Simulation summary

Calculations on Pb_{Mg} in Al₂MgO₄ spinel with r2SCAN meta-GGA yield a N_unpaired (q = +2) of 0.0, a N_unpaired (q = +1) of 1, a N_unpaired (q = 0) of 0.0 and a Pb site-projected magnetic moment inside the PAW augmentation sphere, defect charge +1 of 0.22 Bohr magnetons.
With GGA-PBEsol, we obtain for the band of the skeletal bend at CH bonded to two C and Hf (the 2nd highest in wavenumber of 3 such; 2 modes per cell) at the reacting site after the step O-H* + Hf(MeCp)2Me(OMe) → O-Hf(MeCp)2Me* + MeOH on low-cristobalite SiO₂(101) (single-silanol coverage: 4.9 nm⁻²) (cell area 1.6 nm²) (remark: such values missed their lab check in r2SCAN+rVV10; the product may have lower forms) an intensity-weighted centroid of the harmonic frequencies of 608 cm⁻¹.
Calculations on O on C's site next to a vacancy of C in 4H-SiC (P63mc) (on the hexagonal site of C and the quasi-cubic site of C, net spin 1 μB at charge +1 and 0 μB at charge 0) with DD-r²SCAN + one-dimensional multiphonon theory with HSE06 coupling (remark: other routes probably dominate; such values missed their lab check badly, and real capture can be far faster) yield a direct multiphonon electron capture cross-section at 300 K, charge state +1 of 8.9e-20 cm².
Calculations on vacancy-compensated Ba-doped Pca2₁ Hf₀.₅Zr₀.₅O₂, Ba on 3.12% of cation sites and vacancies on 1.56% of O sites (film constrained in plane to the (001) net of the polar phase, biaxially strained by +2%, own lowest-energy orientation, alloy modeled by one Zr₁₆Hf₁₅BaO₆₃ SQS) with GGA-PBEsol (remark: not checked against measurements) yield a calculated VBM–CBM gap (counting any defect levels) of 3.79 eV.
With RPBE, we obtain for Cu diffusion along the coincidence interface of Ru(0001) with Ti(0001) (16:13 coincidence cell, rotation angle 13.9°, Ti strained by 2.2% and 2.2%) (remark: the same calculation in r2SCAN missed its lab check; an idealized interface; metastable, as the host can rebuild around the defect) a sum of migration energy along [21̄1̄0] and any defect formation energy of 1.81 eV, a sum of migration energy along [011̄0] and any defect formation energy of 1.81 eV, a minimum activation energy over directions, referenced to bulk diffusion of -2.63 eV and a difference between grain-boundary and bulk activation energies plus segregation energy (lowest-barrier direction) of -3.18 eV.
With rev-vdW-DF2, we obtain for an ordered monolayer of the aminosilane C15H36N2Si (O-H* + R-SiMe2(NMe2) → O-SiMe2R* + HNMe2, R = 11-aminoundecyl) on hydroxylated α-Al2O3(0001), with 15.3 bridging OH per nm² (2.56 molecules per nm², 2 per cell) (remark: not checked against measurements) a monolayer formation energy per molecule from the uncoated substrate and the vapor (negative values favorable) of -1.01 eV and a reaction energy per unit area relative to the uncoated surface and gas-phase molecules (negative = favorable) of -2.6 eV/nm².
Calculations on a C atom (bonded to H, O and C, and to O of the surface) of intact adsorbed MeCHO on hydroxylated monoclinic ZrO₂(1̄11) surface (4.5 bridging OH/nm²) (surface coverage 0.75 nm⁻²) with HSE06 ΔSCF on r²SCAN+rVV10 geometries (remark: not checked against measurements; a bond of the surface opens) yield a core-level C 1s binding-energy shift (relative to C bonded to H, O and C in gaseous MeCHO) of -1.54 eV.
Calculations on the reaction Ir(MeCp)(cod)* → Ir(cyclo[CCH2CH2CHCHCH2CH2CH])(MeCp)* + H* on Ir(100) (cod: 1,5-cyclooctadiene) with harmonic transition-state theory on RPBE//rev-vdW-DF2 yield a log10(k1/s⁻¹), forward step, T = 200 °C of 5.0, a log10(k1/s⁻¹), forward step, T = 300 °C of 6.4, a log10(k1/s⁻¹), forward step, T = 400 °C of 7.5 and a log10 γ at 300 °C, γ = reaction probability per gas-surface collision of -12.6.
With r2SCAN meta-GGA, we obtain for a free-standing 0.43 nm diameter [001] nanowire of TiAl₃ (I4/mmm, #139) (D022, Al₆Ti₂ per repeat unit, i.e. 8 atoms) (remark: partly reconstructed from the ideal cut; magnetic here, unlike the bulk, perhaps spuriously; another spin state competes) a highest atom-resolved magnetic moment of 1.63 Bohr magnetons, an algebraically smallest magnetic moment on any atom (largest moment defined as positive) of -0.06 Bohr magnetons and a net magnetic moment per 8-atom cell (sum of atomic moments) of 3.14 Bohr magnetons.
With DD-PBE0 on HSE06 geometries, we obtain for Ta_{Hf} in HfO₂ (Pca2₁, #29) (charge 0, spin 1/2, about C1 symmetry, nucleus: Hf with 7 O at 2.04 to 2.26 Å, 3.38 Å from the atom with the most spin) (remark: the electron may be partly the host's own) a site spin magnetisation (Voronoi-cell integration) of 0.007 electrons.
Calculations on the reaction of InCl₃ with CH₃CH₂OH to form In(CH₃CH₂O)Cl₂ and HCl in the gas phase with ωB97M-V//ωB97X-D3(BJ) yield an enthalpy change of the reaction at 298 K of 76.4 kJ/mol, a ΔG_rxn (100 °C, 1 bar) of 80.2 kJ/mol, a ΔG_rxn (200 °C, 1 bar) of 81.8 kJ/mol, a ΔG_rxn (300 °C, 1 bar) of 83.4 kJ/mol and a ΔG_rxn (400 °C, 1 bar) of 85.0 kJ/mol.
Calculations on Ga_{P} in zinc-blende GaP (F4̄3m, #216) (charge +1, spin 3/2, about Td symmetry, nucleus: Ga with 4 Ga at 2.54 to 2.56 Å, part of the defect and with the most spin) with HSE06 hybrid DFT (remark: the ground state is unsure) yield a site spin magnetisation (Voronoi-cell integration) of 0.883 electrons, a net s-electron spin within the atom's projector augmented-wave sphere of -0.008 electrons, a local p-channel spin population (PAW-sphere projection) of 0.738 electrons and a d-orbital spin population in the atom's PAW sphere of 0.032 electrons.
With r²SCAN on HSE06 geometries, we obtain for C_{O} in rutile SnO₂ (charge +3, spin 1/2, about C1 symmetry, nucleus: Sn with 4 O at 1.96 to 2.12 Å and 1 C at 2.18 Å, 2.18 Å from the atom with the most spin) (remark: this charge is never the stable one; a lower, rearranged state exists; the isotropic part lacks core polarization) a ¹¹⁹Sn isotropic hyperfine parameter of -2830 MHz and an anisotropic part (A∥ − a)/2 of the ¹¹⁹Sn hyperfine interaction of -75.4 MHz.
Calculations on F on O's site in amorphous InGaZnO4 (at an O site originally bonded to In at 2.05 Å, In at 2.06 Å, In at 2.12 Å, Fermi level at the conduction band minimum, against ½F2 and ½O2) with DD-PBE0 (remark: a learned potential made the glass; not checked against measurements; one site in one model; includes a lasting rearrangement of the glass) yield a formation energy at charge -1 of 0.90 eV.
Calculations on the gas-phase protolysis WH2Cp2 + HBr → WHCp2Br + H2 with ωB97X-D3(BJ) yield a W-Br bond length in the first product (bond formed by the reaction) of 2.60 Å, a Mayer bond order (MBO) of the newly formed W–Br bond in the first product of 0.78, a Hirshfeld atomic charge of tungsten in product 1 of 0.25 e, a length of the hydrogen–hydrogen bond formed in the second reaction product of 0.76 Å and a H–H Mayer bond order (newly formed bond, second product) of 1.00.
With r²SCAN+rVV10, we obtain for a shorted capacitor of polar (Pca21) Hf0.5Zr0.5O2 (001) between O-ended RuO2(100) electrodes (8 cation planes thick, ordered alloy, rutile RuO2 strained to fit the film, abrupt single-domain model, polarization counted from cubic fluorite, with 1 O added for each outermost cation at its top interface, at the bottom electrode) (remark: this method missed its lab check; carriers spilled into the film in r2SCAN+rVV10, so barriers and fields reflect a pinned band edge, not the interface; sensitive to spin; includes any change in the interface's bonding) an electron barrier change ΔΦn upon polarization switching (away from the electrode minus toward it) of 1.57 eV and a λ_eff of 0.138 Å.
With r²SCAN+rVV10, we obtain for the reaction Nb-O + HCl → Nb-Cl + H-O of one molecule with one Nb-O bond in amorphous Nb2O5 (lowest found in a search over such bonds) (remark: this method missed its lab check on reaction energies; a learned potential made the glass; the search is unsure in glasses with a metal; the attacked bond doesn't fully break) a product-state energy with the free molecule plus empty glass as the zero of energy (negative = more stable) of -1.20 eV.
Calculations on aluminum-doped CdTe (F-43m) with a dopant concentration of 9.0×10²⁰ atoms/cm³ (6.25% of the cadmium replaced) (ordered neutral dopants, r2SCAN+rVV10 lattice parameters of the pristine host, spin-orbit coupling neglected) with TASK on r²SCAN geometries (remark: the same calculation in HSE06 missed its lab check; the sampled k-points may miss some valleys) yield a Fermi energy measured from the top of the valence band of 2.949 eV, a doping-induced increase in optical bandgap of 1.089 eV, an optical effective mass of electrons m*_opt of 0.428 m_0 and a plasma energy Ep without background dielectric screening of 1.71 eV.
Calculations on the gas-phase protolysis Ru(Me-amd)2(CO)2 + HCOOH → Ru(Me-amd)(HCOO)(CO)2 + HMe-amd (HMe-amd: N,N'-dimethylacetamidine, Me-amd: N,N'-dimethylacetamidinate) with PW6B95-D3(BJ)//ωB97X-D3(BJ) (remark: the same calculation in ωB97M-V missed its lab check on transition metals' reaction enthalpies) yield an enthalpy change of the reaction at 298 K of 3.7 kJ/mol.
Calculations on N_O with added H near the a-SiO₂/a-InGaZnO₄ interface (at a depth of 3.0 Å in amorphous InGaZnO₄ from interface 1) with HSE06 hybrid DFT (remark: one site in one model; the passivant doesn't stay bonded at the defect; not checked against measurements) yield a binding energy of H relative to a free H atom (positive if bound), charge state 0 before and after binding of 4.38 eV and a detachment energy of hydrogen as a free atom when the Fermi level lies at the conduction band edge of amorphous InGaZnO₄ of 3.50 eV.
With harmonic transition-state theory on r²SCAN+rVV10//rev-vdW-DF2, we obtain for the reaction MoO2(acac)2* + H* → MoO2(acac)* + Hacac* on Mo(321) (Hacac: acetylacetone (enol), acac: acetylacetonate) (remark: the same calculation in rev-vdW-DF2 missed its lab check on barriers; a lower path, on which other bonds change too, may exist; the barrier may be far too high, as the path may not begin at the reactant's lowest pose; only an estimate, as no saddle converged) a common logarithm of the rate constant of the forward reaction in s⁻¹ per site, at 200 °C and unit coverages of -10.8, a common logarithm of the rate constant of the forward reaction in s⁻¹ per site, at 300 °C and unit coverages of -6.5, a common logarithm of the rate constant of the forward reaction in s⁻¹ per site, at 400 °C and unit coverages of -3.6 and a lg(k_rev/s⁻¹) at 300 °C, site-normalised, unit coverages of -11.7.
With rev-vdW-DF2 on r²SCAN+rVV10 geometries, we obtain for one Ar atom in WO₃ (amorphous) (bottleneck of one cell, d(center–nearest atom) = 2.71 Å in the unperturbed host, guest–host d_min = 2.97 Å for Ar···O) (remark: not checked against measurements; a learned potential made the glass; its cells are open ones, with large voids; a lower path may be missing; the top is approximate, as no saddle converged) an activation energy of permeability (peak of the lowest-barrier path across the glass, gas-phase reference) of -0.07 eV and a diffusion barrier (highest point on the lowest-barrier path through the glass, relative to the lowest-energy site) of 0.15 eV.
With r²SCAN+rVV10, we obtain for the reaction Ni(CO)3* → Ni(CO)3(g) at the added Ni atom (originally bonded to 3 Ni) on Ni(111) carrying one adatom (1.30 nm² surface cell) (remark: not checked against measurements; a ligand lies nearer to the terrace than to the adatom; a state may be metastable) a desorption energy (E_des) of the etch product of 3.23 eV.
Calculations on an O atom (bonded to 3 In and 1 Zn; 2.50 Å from the defect) at an O vacancy holding two H (charge 0; as two H on metals; the missing O was bonded to 3 In and 1 Zn; nearest metals Zn at 1.9 Å, In at 2.1 Å, In at 2.2 Å, In at 2.8 Å and In at 3.0 Å) in indium zinc oxide (amorphous, 1 In per 1 Zn) with LAK on r²SCAN geometries (remark: such values missed their lab check; a learned potential made the glass) yield a ¹⁷O quadrupolar coupling constant C_Q of 2.13 MHz.